First-principles data

Compound  Symmetry  Method  Remark  Energy of mixing from Al2Ge2O7 and Ga2Ge2O7 in the C2/c structure [meV/atom]
AlGaGe2O7  Cc, #9  DFT-LDA  doubtful: it includes the strain energy of another functional's geometry  0.367